Relaxed structures from a DFT study of these cases:
- an O vacancy with added Cl near the interface of amorphous Al2O3 on amorphous SiO2
- an O vacancy near the interface of amorphous Al2O3 on amorphous SiO2

They can include metastable forms and reference structures, such as a clean host or a free molecule. Learned potentials proposed many of the starting structures, and made any amorphous part.

A periodic cell (Al52ClO147Si35, charge +1), relaxed in r2SCAN:
235
Lattice="11 0 0 0 11 0 0 0 24.3453" pbc="T T T"
Al 2.405 8.401 0.044
Al 5.358 1.03 0.131
Al 2.515 2.941 0.167
O 2.899 6.358 0.236
Si 7.131 7.442 0.235
O 1.068 1.974 0.356
Si 8.917 5.186 0.422
O 4.208 8.716 0.356
O 4.1 2.21 0.528
Al 6.025 4.851 0.6
O 2.392 10.302 0.568
Al 0.894 0.231 0.703
Al 10.543 2.844 0.82
O 9.46 1.571 1.127
O 7.674 4.371 1.163
O 6.088 6.576 1.194
Al 9.856 7.778 1.224
O 8.102 8.343 1.222
Al 3.842 10.034 1.587
O 5.137 0.223 1.74
O 9.534 6.061 1.685
O 1.883 8.02 1.706
O 2.651 3.739 1.801
Al 2.404 6.344 1.966
O 5.458 4.169 2.111
Al 4.195 3.002 2.19
O 10.95 3.573 2.385
Al 8.514 1.298 2.502
O 0.644 10.91 2.462
O 10.523 8.584 2.574
O 7.503 10.875 2.748
Al 7.406 9.135 2.781
Al 5.456 6.811 2.932
O 5.798 8.507 2.945
Al 1.268 9.234 2.851
Al 7.152 4.141 3.009
Al 10.339 5.16 3.009
O 1.2 5.577 2.994
O 7.107 2.303 3.101
Al 5.943 0.897 3.241
Al 1.533 3.741 3.235
O 3.71 6.473 3.221
O 3.064 9.927 3.157
O 4.441 2.043 3.641
O 8.789 4.336 3.745
Al 0.344 0.932 3.851
O 9.627 1.417 3.895
O 1.663 2.064 3.952
O 6.417 5.659 3.967
O 8.379 8.434 4.042
O 10.144 6.323 4.314
Al 10.194 8.054 4.293
O 2.799 4.131 4.479
O 0.978 8.586 4.492
Al 3.873 10.336 4.647
O 5.558 10.878 4.667
Al 3.052 5.822 4.825
Al 3.204 2.398 5.005
Al 9.382 2.569 5.225
O 10.83 3.571 5.289
Al 9.202 5.251 5.382
O 0.286 10.952 5.378
O 3.047 0.593 5.594
O 3.555 8.848 5.569
Al 7.904 8.312 5.749
Al 6.271 5.991 5.787
O 4.424 5.829 5.893
Al 1.863 8.4 5.954
O 8.396 3.761 6.116
O 8.09 6.478 6.095
O 6.149 7.793 6.089
O 9.811 8.455 6.117
O 7.963 10.146 6.07
Al 6.468 0.098 6.218
O 1.991 6.672 6.174
Al 9.685 10.602 6.262
Al 1.618 0.225 6.524
O 9.556 1.407 6.567
O 6.552 1.728 6.637
O 3.577 3.011 6.721
O 10.4 5.585 6.783
Al 4.743 8.538 6.805
Al 0.013 3.984 6.968
O 6.113 4.663 7.061
Al 7.128 3.227 7.169
O 5.592 10.014 7.245
Al 4.339 4.622 7.302
O 1.724 9.616 7.317
Al 9.722 7.008 7.514
O 1.277 1.537 7.63
O 1.576 4.293 7.625
Al 1.711 6.061 7.879
O 10.062 10.614 8.012
Al 10.518 1.405 8.208
Al 2.509 2.857 8.227
O 10.177 3.174 8.337
O 3.448 5.853 8.416
O 0.305 7.388 8.419
O 8.672 8.15 8.479
O 4.014 8.683 8.458
O 8.728 5.745 8.776
Al 2.508 9.429 8.936
O 7.428 3.307 8.966
O 4.332 3.657 9.03
Al 5.683 9.547 8.975
Al 8.879 9.792 8.97
Al 9.036 4.102 9.322
O 7.296 10.338 9.297
Al 7.738 7.005 9.467
O 6.198 7.894 9.673
O 5.068 0.02 9.762
O 1.978 2.716 9.946
Al 5.926 3.613 9.873
O 2.502 10.868 9.915
O 10.911 1.005 10.061
Al 3.858 5.249 10.121
Al 0.054 8.066 10.102
Cl 1.219 5.532 10.152
O 1.802 8.381 10.288
O 9.954 9.657 10.422
O 5.668 5.25 10.481
Al 6.68 0.532 10.558
Al 1.657 1.186 10.752
O 8.403 0.847 10.912
O 9.72 4.035 10.906
O 3.931 6.834 11.045
Si 9.853 0.213 11.057
O 6.025 2.306 11.098
O 7.745 6.702 11.2
Al 4.054 10.74 11.162
Al 5.822 6.956 11.267
O 10.249 7.274 11.348
Al 1.517 3.75 11.445
Si 2.832 7.922 11.577
O 3.307 4.157 11.676
O 3.636 9.237 11.884
O 5.815 10.827 11.992
O 3.131 0.946 12.058
O 0.941 2.184 12.18
O 7.558 3.94 12.299
Si 8.988 6.969 12.264
Si 9.156 4.155 12.405
O 10.353 0.321 12.585
Si 6.444 2.872 12.634
O 1.928 7.279 12.723
O 0.946 4.733 12.784
O 5.946 7.716 12.842
O 9.274 5.611 13.091
O 8.512 8.156 13.242
Si 10.76 1.769 13.267
O 9.67 2.928 13.296
O 5.28 3.743 13.329
Si 3.694 4.012 13.295
O 6.905 1.601 13.519
Si 6.088 0.184 13.554
Si 1.639 5.92 13.604
Si 3.231 1.09 13.702
Si 7.009 8.338 13.88
O 3.037 2.679 13.971
O 3.127 5.326 14.047
O 4.655 0.532 14.209
O 6.843 9.945 14.202
O 2.135 0.16 14.417
O 0.063 1.536 14.815
O 0.695 6.387 14.803
O 6.975 7.638 15.322
Si 1.07 0.535 15.589
Si 10.99 6.472 16.242
O 0.313 10.266 16.177
O 9.804 5.384 16.457
O 10.331 7.934 16.475
O 1.841 1.308 16.747
Si 6.848 7.777 16.924
O 1.145 6.229 17.331
O 5.392 7.195 17.303
Si 10.683 9.279 17.294
O 7.067 9.358 17.355
O 8.136 1.141 17.613
O 7.815 6.684 17.612
O 1.666 3.689 17.686
Si 8.853 5.467 17.782
O 3.155 8.19 17.912
O 8.196 3.967 17.959
O 9.434 9.947 18.04
Si 1.854 2.156 18.105
Si 7.947 10.546 18.103
Si 1.854 5.167 18.3
O 3.42 5.585 18.332
Si 4.196 7.018 18.333
O 0.69 8.942 18.493
Si 8.005 2.478 18.599
O 3.281 1.954 18.846
O 9.772 5.994 19.015
Si 2.205 8.931 18.979
O 0.727 1.585 19.145
O 2.71 10.437 19.137
O 6.516 2.258 19.236
O 7.286 10.742 19.584
O 1.121 5.157 19.753
Si 3.332 0.709 19.887
O 9.053 2.386 19.86
O 4.701 7.234 19.874
Si 6.336 0.935 20.176
O 4.834 0.388 20.264
Si 10.679 5.67 20.318
O 2.327 8.113 20.371
Si 0.77 1.304 20.761
O 2.343 1.065 21.144
O 9.716 4.65 21.118
Si 3.658 7.528 21.083
Si 9.618 3.071 21.231
O 10.854 0.081 21.261
O 0.012 6.775 21.415
O 0.143 2.583 21.513
O 6.651 1.36 21.676
O 3.373 6.216 21.962
O 4.296 8.659 22.045
O 9.911 8.907 22.151
O 8.682 2.712 22.494
Si 10.058 10.456 22.541
Si 0.025 7.824 22.625
O 8.595 0.096 22.783
Si 7.735 1.455 22.855
O 1.525 8.341 22.933
O 2.494 4.093 23.274
Si 3.441 5.381 23.333
Si 5.056 9.174 23.339
O 5.121 10.746 23.378
O 6.468 8.382 23.491
O 4.972 4.923 23.629
O 8.001 6.243 23.886
O 10.835 10.514 23.941
O 10.514 7.31 24.076
O 6.902 1.73 24.213
O 10.03 4.222 24.219

A periodic cell (Al52ClO147Si35, charge +1), relaxed in r2SCAN:
235
Lattice="11 0 0 0 11 0 0 0 24.3453" pbc="T T T"
Al 2.401 8.405 0.036
Al 5.368 1.018 0.129
Al 2.523 2.925 0.152
O 2.899 6.351 0.21
Si 7.138 7.428 0.226
O 1.071 1.967 0.364
Si 8.924 5.174 0.409
O 4.205 8.714 0.357
O 4.104 2.191 0.519
Al 6.029 4.831 0.588
O 2.383 10.297 0.585
Al 0.883 0.228 0.73
Al 10.547 2.833 0.833
O 7.68 4.361 1.148
O 9.474 1.557 1.159
O 6.096 6.558 1.182
Al 9.862 7.78 1.2
O 8.104 8.333 1.214
Al 3.842 10.029 1.59
O 5.143 0.21 1.737
O 9.555 6.061 1.657
O 1.882 8.006 1.697
O 2.661 3.725 1.785
Al 2.41 6.33 1.94
O 5.465 4.147 2.099
Al 4.201 2.979 2.185
O 10.95 3.566 2.396
Al 8.521 1.284 2.531
O 0.63 10.897 2.487
O 10.523 8.564 2.565
Al 7.416 9.117 2.781
Al 1.267 9.223 2.842
O 7.507 10.858 2.755
Al 5.469 6.795 2.915
O 5.81 8.489 2.942
Al 7.159 4.127 2.997
Al 10.348 5.168 2.989
O 1.223 5.558 2.984
O 7.109 2.291 3.1
Al 5.946 0.882 3.243
Al 1.544 3.708 3.213
O 3.725 6.448 3.185
O 3.067 9.908 3.161
O 4.441 2.019 3.64
O 8.786 4.389 3.704
Al 0.332 0.911 3.892
O 9.606 1.374 3.942
O 1.674 2.027 3.924
O 6.406 5.643 3.965
O 8.383 8.398 4.042
O 10.175 6.301 4.324
Al 10.197 8.033 4.285
O 2.803 4.09 4.466
O 0.97 8.597 4.486
Al 3.872 10.32 4.654
O 5.559 10.855 4.663
Al 3.067 5.783 4.765
Al 3.193 2.361 5.002
Al 9.173 5.207 5.342
Al 9.386 2.422 5.35
O 10.848 3.381 5.361
O 0.262 10.941 5.433
O 3.026 0.564 5.606
O 3.57 8.824 5.57
Al 7.894 8.281 5.747
Al 6.252 5.967 5.781
O 4.41 5.774 5.877
Al 1.878 8.374 5.924
O 8.383 3.698 6.077
O 8.087 6.447 6.092
O 1.997 6.629 6.064
O 6.141 7.762 6.109
O 9.82 8.417 6.128
O 7.968 10.096 6.075
Al 6.491 0.073 6.207
Al 9.697 10.479 6.377
Al 1.605 0.194 6.559
O 6.542 1.712 6.595
O 9.5 1.29 6.698
O 3.559 2.966 6.738
O 10.363 5.5 6.741
Al 4.75 8.541 6.823
Al 10.979 3.91 6.998
O 6.106 4.638 7.052
Al 7.114 3.199 7.153
O 5.591 10.02 7.236
Al 4.331 4.573 7.285
O 1.721 9.559 7.309
Al 9.705 6.95 7.48
O 1.559 4.231 7.624
O 1.265 1.474 7.708
Al 1.739 5.989 7.721
O 10.105 10.508 8.13
Al 10.489 1.327 8.307
Al 2.494 2.802 8.263
O 0.406 7.197 8.302
O 10.156 3.124 8.378
O 3.411 5.837 8.401
O 8.728 8.141 8.496
O 4.022 8.699 8.469
O 8.747 5.725 8.781
O 7.401 3.295 8.947
Al 2.486 9.395 8.936
O 4.322 3.668 9.036
Al 5.694 9.601 8.973
Al 8.881 9.76 9.139
Al 9.006 4.063 9.341
O 7.282 10.425 9.28
Al 7.76 7.016 9.451
O 5.019 0.073 9.741
O 6.225 7.934 9.653
Al 5.926 3.634 9.867
O 2.428 10.814 9.947
O 1.984 2.664 10.01
Cl 1.125 5.335 10.126
Al 3.907 5.262 10.097
Al 0.365 7.394 10.059
O 10.811 1.022 10.162
O 1.882 8.248 10.241
O 5.712 5.29 10.421
Al 6.63 0.624 10.531
O 9.505 9.864 10.74
Al 1.556 1.128 10.789
O 8.256 1.211 10.901
O 9.661 4.065 10.933
O 5.934 2.405 11.145
O 3.974 6.821 11.051
Al 4.019 10.765 11.15
Si 9.609 0.398 11.173
O 7.753 6.744 11.188
Al 5.859 6.993 11.246
O 10.212 7.431 11.248
Al 1.596 3.663 11.556
Si 2.886 7.912 11.577
O 3.347 4.2 11.686
O 3.645 9.246 11.878
O 5.782 10.892 11.972
O 3.07 0.938 12.061
Si 8.995 7.09 12.221
O 0.896 2.16 12.255
O 7.546 4.024 12.374
Si 9.141 4.26 12.437
O 10.067 0.537 12.716
Si 6.437 2.936 12.661
O 1.923 7.256 12.67
O 0.993 4.725 12.813
O 5.951 7.753 12.822
O 9.329 5.743 13.042
O 8.509 8.244 13.222
Si 3.724 4.069 13.321
Si 10.685 1.888 13.368
O 9.709 3.142 13.426
O 5.299 3.815 13.4
Si 6.057 0.236 13.539
O 6.876 1.649 13.533
Si 1.655 5.936 13.619
Si 3.194 1.124 13.696
O 3.03 2.725 13.935
Si 7.005 8.393 13.861
O 3.149 5.378 14.073
O 4.62 0.569 14.196
O 6.802 9.992 14.188
O 2.093 0.221 14.434
O 0.7 6.435 14.792
O 0.046 1.628 14.902
O 6.984 7.681 15.298
Si 1.046 0.587 15.625
Si 10.988 6.504 16.232
O 0.293 10.303 16.185
O 9.81 5.407 16.439
O 10.325 7.962 16.469
O 1.843 1.314 16.795
Si 6.856 7.807 16.9
O 1.15 6.261 17.312
O 5.395 7.242 17.283
Si 10.682 9.301 17.298
O 7.084 9.384 17.34
O 8.148 1.16 17.616
O 7.81 6.697 17.582
O 1.712 3.724 17.672
Si 8.853 5.486 17.762
O 3.186 8.274 17.926
O 8.203 3.984 17.953
Si 1.875 2.199 18.128
O 9.441 9.963 18.063
Si 7.956 10.566 18.103
Si 1.866 5.207 18.285
O 3.424 5.649 18.32
Si 4.209 7.078 18.327
O 0.698 8.946 18.485
Si 8.011 2.497 18.601
O 3.304 1.979 18.859
O 9.772 6.023 18.991
Si 2.202 8.964 19
O 0.745 1.676 19.191
O 6.522 2.272 19.238
O 2.647 10.48 19.224
O 7.288 10.755 19.581
O 1.121 5.181 19.732
Si 3.334 0.751 19.92
O 9.056 2.41 19.864
O 4.722 7.264 19.869
Si 6.336 0.944 20.172
O 4.836 0.387 20.253
Si 10.68 5.702 20.294
O 2.332 8.1 20.363
Si 0.794 1.364 20.801
O 9.722 4.684 21.099
Si 3.667 7.525 21.076
O 2.375 1.167 21.184
Si 9.599 3.11 21.237
O 10.934 0.094 21.284
O 0.01 6.814 21.383
O 0.105 2.6 21.573
O 6.637 1.356 21.678
O 3.386 6.201 21.939
O 4.288 8.652 22.053
O 9.916 8.943 22.137
O 8.616 2.794 22.477
Si 10.09 10.486 22.542
Si 0.026 7.851 22.603
O 8.647 0.174 22.752
Si 7.73 1.493 22.843
O 1.528 8.357 22.921
O 2.5 4.08 23.26
Si 3.446 5.37 23.315
Si 5.058 9.164 23.34
O 5.131 10.736 23.375
O 6.467 8.368 23.486
O 4.975 4.912 23.618
O 8.012 6.235 23.872
O 10.512 7.323 24.047
O 10.831 10.505 23.963
O 6.906 1.732 24.212
O 10.041 4.204 24.22

A periodic cell (Al52ClO147Si35, charge +1), relaxed in r2SCAN:
235
Lattice="11 0 0 0 11 0 0 0 24.3453" pbc="T T T"
Al 2.413 8.334 0.016
Al 5.269 0.932 0.107
Al 2.406 2.816 0.144
O 2.884 6.252 0.165
Si 7.133 7.343 0.232
O 0.963 1.84 0.39
O 4.228 8.584 0.354
O 3.986 2.088 0.501
Si 8.897 5.096 0.515
O 2.454 10.196 0.544
Al 5.965 4.712 0.56
Al 0.943 0.073 0.715
Al 10.445 2.722 0.825
O 9.266 1.524 0.962
O 6.045 6.459 1.118
O 7.621 4.29 1.219
Al 9.829 7.688 1.29
O 8.069 8.216 1.285
Al 3.868 9.853 1.632
O 5.069 0.124 1.716
O 1.897 7.919 1.688
O 2.461 3.525 1.808
O 9.501 5.96 1.795
Al 2.42 6.242 1.874
O 5.336 4.013 2.048
Al 4.045 2.863 2.182
Al 8.362 1.121 2.325
O 10.678 3.45 2.514
O 0.73 10.708 2.464
O 10.519 8.455 2.65
O 7.384 10.739 2.699
Al 5.453 6.738 2.823
O 1.217 5.463 2.865
O 5.727 8.438 2.889
Al 1.294 9.03 2.937
Al 7.363 9.016 2.864
O 7.012 2.161 3.017
Al 6.96 4 2.996
Al 10.499 5.235 3.096
O 3.751 6.298 3.076
Al 5.848 0.767 3.229
O 3.091 9.737 3.205
Al 1.411 3.629 3.33
O 9.636 1.205 3.588
O 4.332 1.871 3.607
Al 0.306 0.645 3.847
O 6.387 5.604 3.846
O 1.453 1.952 4.045
O 8.494 4.098 3.995
O 8.317 8.473 4.188
Al 9.747 2.83 4.257
O 2.867 3.911 4.347
O 10.043 6.334 4.354
Al 10.113 8.098 4.411
O 0.937 8.547 4.611
Al 3.268 5.573 4.662
Al 3.813 10.193 4.733
O 10.942 4.028 4.843
O 5.493 10.881 4.764
Al 3.127 2.223 4.986
Al 8.946 5.345 5.263
O 0.085 10.898 5.454
O 2.897 0.473 5.574
Al 6.226 6.005 5.729
O 3.458 8.793 5.745
O 4.541 5.457 5.801
O 2.212 6.386 5.755
O 9.818 2.047 5.936
O 7.919 6.491 5.965
Al 7.925 8.356 6.035
O 8.05 10.344 5.987
O 6.022 7.79 6.145
Al 1.716 8.084 6.128
Al 6.534 0.212 6.25
Al 9.487 0.32 6.226
O 9.794 8.288 6.171
Al 1.484 0.05 6.537
O 7.044 1.799 6.71
Al 10.639 3.497 6.658
O 9.039 4.299 6.67
O 3.537 2.859 6.752
O 6.343 4.532 6.887
Al 4.737 8.659 6.912
Al 7.577 3.361 7.238
O 1.234 4.075 7.225
Al 4.586 4.315 7.275
O 5.709 10.1 7.304
Al 1.852 5.718 7.41
O 0.751 7.081 7.423
O 1.649 9.559 7.412
O 1.201 1.394 7.651
Al 10.056 7.496 7.737
O 9.722 0.178 8.012
Al 2.252 2.826 8.035
O 8.213 8.385 8.029
O 3.411 5.444 8.252
O 10.245 3.086 8.46
O 4.038 8.812 8.547
Al 10.731 1.451 8.694
O 9.158 6.116 8.728
O 7.733 3.649 9.029
O 4.79 3.672 9.012
O 10.409 8.669 8.993
Al 2.483 9.489 8.986
Al 5.801 9.641 9.042
Al 8.997 9.818 8.977
Al 9.358 4.397 9.308
Al 7.811 7.201 9.308
O 7.419 10.356 9.522
O 6.196 7.928 9.64
O 5.169 0.142 9.768
O 1.932 2.792 9.815
Cl 1.052 5.64 9.823
O 2.545 10.975 9.936
Al 6.257 3.746 9.962
Al 4.024 5.148 10.013
O 1.753 8.482 10.348
O 0.018 0.987 10.357
Al 6.745 0.635 10.626
O 5.803 5.345 10.556
Al 10.977 8.596 10.615
Al 1.79 1.323 10.855
O 3.91 6.804 10.864
O 9.739 9.922 10.862
O 8.402 1.194 11.034
O 9.855 4.219 10.97
O 6.098 2.388 11.115
O 7.966 6.966 11.061
Al 4.115 10.814 11.12
Al 5.847 7.046 11.197
Al 1.41 3.992 11.291
Si 9.762 0.457 11.354
O 3.271 4.203 11.547
Si 2.912 7.944 11.477
O 3.821 9.22 11.683
O 10.483 7.5 11.779
O 5.825 10.947 12.044
O 3.159 0.974 12.087
O 1.007 2.417 12.197
O 7.637 3.967 12.272
Si 9.029 7.172 12.322
Si 9.201 4.341 12.444
Si 6.495 2.935 12.647
O 0.951 4.995 12.642
O 2.11 7.442 12.763
O 5.965 7.724 12.799
O 10.296 0.654 12.853
O 9.149 5.785 13.135
O 5.29 3.833 13.229
Si 3.697 4.073 13.176
O 8.459 8.32 13.293
Si 10.883 2.085 13.393
O 9.804 3.248 13.441
Si 6.071 0.271 13.613
O 6.895 1.69 13.603
Si 1.703 6.066 13.55
Si 3.238 1.168 13.732
O 3.07 2.763 13.928
O 3.16 5.379 13.948
Si 6.946 8.394 13.892
O 4.64 0.611 14.275
O 6.739 9.986 14.265
O 2.11 0.248 14.415
O 0.783 6.443 14.803
O 0.261 1.858 14.933
O 6.895 7.646 15.312
Si 1.085 0.644 15.623
O 0.19 10.416 16.117
Si 0.039 6.496 16.226
O 9.842 5.414 16.433
O 10.411 7.976 16.442
O 1.929 1.219 16.848
Si 6.836 7.747 16.919
Si 10.694 9.348 17.243
O 1.149 6.192 17.348
O 5.41 7.118 17.335
O 7.054 9.325 17.368
O 8.142 1.112 17.614
O 7.846 6.666 17.566
O 1.615 3.62 17.752
Si 8.883 5.45 17.754
O 8.244 3.936 17.937
O 3.166 8.13 17.899
O 9.425 9.911 18.043
Si 7.94 10.517 18.105
Si 1.853 2.097 18.19
Si 1.834 5.117 18.32
O 3.408 5.515 18.334
Si 4.191 6.947 18.335
O 0.756 9.061 18.409
Si 8.019 2.454 18.595
O 3.26 1.952 18.978
O 9.764 5.957 19.024
Si 2.242 8.914 18.957
O 0.722 1.463 19.197
O 6.527 2.244 19.231
O 2.831 10.38 19.171
O 7.274 10.721 19.584
O 1.111 5.138 19.779
O 9.046 2.342 19.876
O 4.673 7.166 19.882
Si 3.346 0.668 19.968
Si 6.355 0.931 20.19
Si 10.658 5.625 20.334
O 2.294 8.063 20.343
O 4.853 0.406 20.354
Si 0.746 1.2 20.818
O 9.713 4.586 21.13
Si 3.604 7.438 21.071
O 2.314 0.941 21.216
Si 9.615 3.008 21.255
O 10.814 0.002 21.356
O 0.138 2.51 21.534
O 10.958 6.722 21.451
O 6.706 1.357 21.677
O 3.303 6.095 21.904
O 4.251 8.525 22.081
O 9.838 8.822 22.242
O 8.71 2.652 22.548
Si 10.005 10.371 22.628
Si 10.975 7.745 22.681
O 8.553 0.032 22.873
Si 7.724 1.417 22.91
O 1.479 8.272 22.941
O 2.435 3.977 23.258
Si 3.4 5.255 23.272
Si 5.066 9.06 23.335
O 5.143 10.632 23.35
O 6.492 8.283 23.474
O 4.933 4.794 23.569
O 8.036 6.147 23.928
O 10.793 10.388 24.028
O 6.793 1.702 24.212
O 10.511 7.219 24.151
O 10.039 4.171 24.302

A periodic cell (Al52ClO147Si35, charge -1), relaxed in r2SCAN:
235
Lattice="11 0 0 0 11 0 0 0 24.3453" pbc="T T T"
Al 5.334 1.011 0.144
Al 2.373 8.4 0.086
Al 2.477 2.909 0.169
O 1.02 1.945 0.321
O 2.828 6.353 0.269
Si 7.124 7.466 0.276
O 4.186 8.691 0.357
O 4.085 2.209 0.513
Si 8.868 5.18 0.453
Al 5.951 4.881 0.615
O 2.404 10.291 0.556
Al 0.892 0.194 0.681
Al 10.491 2.82 0.799
O 9.395 1.545 1.077
O 7.602 4.375 1.156
O 6.056 6.596 1.192
Al 9.829 7.746 1.339
O 8.085 8.337 1.291
Al 3.828 9.986 1.633
O 5.105 0.194 1.733
O 9.485 6.018 1.729
O 1.841 8.039 1.746
O 2.577 3.686 1.781
Al 2.356 6.358 2.014
O 5.388 4.182 2.106
Al 4.134 3.013 2.202
O 10.888 3.542 2.362
O 0.625 10.882 2.425
Al 8.445 1.315 2.469
O 10.474 8.603 2.665
O 7.461 10.882 2.759
O 1.13 5.543 2.945
Al 5.426 6.833 2.939
O 5.737 8.542 2.913
Al 7.371 9.14 2.88
Al 7.08 4.15 3.02
Al 1.227 9.204 2.961
O 7.03 2.308 3.051
Al 10.304 5.115 3.068
Al 5.892 0.884 3.25
Al 1.478 3.735 3.244
O 3.706 6.442 3.191
O 3.029 9.9 3.191
O 4.407 2.009 3.603
Al 0.258 0.944 3.767
O 9.584 1.52 3.814
O 8.722 4.257 3.8
O 6.413 5.683 3.923
O 1.574 2.066 3.955
O 8.301 8.46 4.161
O 10.06 6.363 4.274
O 2.848 4.074 4.38
Al 10.126 8.095 4.403
O 0.959 8.515 4.589
Al 3.827 10.308 4.694
O 5.506 10.906 4.707
Al 3.078 5.779 4.86
Al 3.192 2.381 4.963
Al 9.391 2.753 5.094
O 10.834 3.823 5.176
O 0.158 10.964 5.25
Al 9.19 5.38 5.433
O 2.992 0.626 5.518
O 3.539 8.86 5.652
Al 6.257 6.007 5.789
O 4.494 5.559 5.863
O 8.011 6.509 6.043
Al 7.828 8.374 5.962
O 7.921 10.26 5.987
O 6.027 7.802 6.097
Al 1.854 8.254 6.087
Al 6.454 0.188 6.248
O 8.58 3.874 6.241
O 9.773 8.511 6.179
Al 9.608 10.717 6.232
Al 1.508 0.282 6.369
O 9.564 1.552 6.449
O 6.619 1.83 6.629
O 3.631 2.914 6.74
O 10.415 5.829 6.831
Al 10.953 4.186 6.914
Al 4.735 8.663 6.895
O 6.291 4.675 7.068
Al 7.299 3.263 7.246
O 1.643 9.799 7.162
O 5.647 10.105 7.34
O 1.607 4.317 7.381
Al 4.58 4.386 7.354
O 1.146 1.607 7.454
Al 2.21 5.977 7.478
Al 9.583 7.16 7.608
O 1.722 7.59 7.768
Al 2.338 2.832 7.998
O 8.059 8.22 8.013
O 9.901 10.755 7.986
Al 10.418 1.513 8.115
O 10.241 3.321 8.324
O 3.677 5.615 8.392
O 4.018 8.801 8.534
Al 2.262 9.13 8.7
O 8.697 5.882 8.801
Al 9.005 9.578 8.934
O 7.603 3.365 9.029
O 10.246 8.138 8.975
O 4.736 3.599 9.097
Al 5.752 9.564 9.077
Al 9.134 4.262 9.349
Al 7.632 7.12 9.417
O 7.416 10.231 9.416
O 2.052 2.787 9.745
O 2.319 10.788 9.662
O 6.079 7.884 9.77
O 10.894 1.153 9.937
Cl 1.002 5.612 9.855
O 5.17 10.988 10.004
Al 6.192 3.582 10.06
Al 4.105 5.133 10.09
O 1.712 8.376 10.389
Al 1.599 1.265 10.525
Al 10.93 8.389 10.542
Al 6.837 0.459 10.639
O 5.862 5.258 10.646
O 9.869 9.899 10.599
O 8.431 1.228 10.678
Al 3.691 10.624 10.79
Si 9.788 0.487 10.975
O 9.642 4.212 10.986
O 3.927 6.744 10.993
Al 1.496 3.936 11.223
O 7.894 7.028 11.185
O 6.083 2.243 11.266
Al 5.827 6.992 11.344
Si 2.87 7.88 11.518
O 3.32 4.156 11.571
O 3.746 9.192 11.726
O 2.897 0.825 11.821
O 10.423 7.576 11.921
O 0.926 2.383 11.976
O 6.703 10.56 12.108
Si 8.976 7.182 12.431
O 10.258 0.63 12.518
O 7.563 3.893 12.488
Si 9.12 4.305 12.495
O 0.962 4.895 12.608
Si 6.462 2.798 12.794
O 2.118 7.337 12.827
O 5.893 7.603 12.978
Si 10.845 2.006 13.169
Si 3.669 3.931 13.195
O 9.121 5.756 13.183
Si 3.2 0.973 13.431
O 9.824 3.198 13.418
O 5.245 3.691 13.374
Si 6.249 0.074 13.528
O 8.392 8.278 13.456
O 4.67 0.427 13.647
Si 1.689 5.941 13.557
O 6.904 1.576 13.762
O 3.009 2.547 13.761
O 3.099 5.194 14.022
Si 6.875 8.311 14.043
O 2.219 0.054 14.329
O 6.553 9.854 14.532
O 0.287 1.656 14.674
O 0.764 6.314 14.817
O 6.909 7.511 15.445
Si 1.15 0.544 15.451
O 0.253 10.357 16.051
Si 0.058 6.439 16.244
O 9.832 5.4 16.488
O 10.471 7.935 16.462
O 1.943 1.24 16.66
Si 6.848 7.689 17.033
Si 10.737 9.34 17.203
O 1.158 6.127 17.378
O 5.438 7.032 17.461
O 7.05 9.276 17.463
O 8.147 1.09 17.605
O 1.562 3.567 17.749
O 7.885 6.664 17.726
Si 8.913 5.434 17.829
O 3.121 7.961 17.885
O 8.257 3.925 17.957
O 9.449 9.905 17.979
Si 1.845 2.019 18.054
Si 7.961 10.496 18.113
Si 1.838 5.043 18.342
O 3.426 5.392 18.364
Si 4.176 6.839 18.395
O 0.801 9.126 18.389
Si 8.044 2.434 18.582
O 3.249 1.889 18.858
Si 2.291 8.892 18.894
O 3.053 10.3 18.944
O 0.722 1.306 19.016
O 9.82 5.901 19.097
O 6.55 2.247 19.216
O 7.32 10.736 19.604
Si 3.389 0.594 19.828
O 9.087 2.315 19.843
O 1.161 5.094 19.82
O 4.605 7.123 19.94
Si 6.389 0.949 20.194
O 4.876 0.454 20.341
Si 10.716 5.569 20.407
O 2.294 8.178 20.353
Si 0.743 1.094 20.645
O 2.287 0.729 21.029
Si 3.571 7.528 21.125
O 10.686 0.017 21.195
Si 9.72 2.925 21.22
O 9.768 4.513 21.181
O 0.279 2.476 21.333
O 0.026 6.65 21.537
O 6.758 1.414 21.664
O 3.24 6.231 22.002
O 4.293 8.638 22.048
O 9.914 8.806 22.155
O 8.918 2.449 22.534
Si 9.998 10.363 22.531
Si 0.03 7.762 22.7
O 8.498 10.899 22.829
Si 7.785 1.347 22.898
O 1.528 8.311 22.948
O 2.451 4.075 23.282
Si 3.364 5.386 23.367
Si 5.037 9.167 23.354
O 5.107 10.742 23.358
O 6.464 8.402 23.521
O 4.913 4.962 23.626
O 8.006 6.279 23.912
O 10.854 10.516 23.867
O 6.9 1.679 24.205
O 9.958 4.212 24.213
O 10.533 7.343 24.182
